Calculated properties

derived from AMSET without the carriers' screening of phonons (r2SCAN's bands fitted to HSE06's, with spin-orbit coupling), and from the phonons' Boltzmann equation (r2SCAN) predicts that orthorhombic PbCa$_{2}$ (Pnma, orthorhombic) (temperature: 600) has a peak figure of merit with electrons at 600 K for the calculated lattice of 1.18.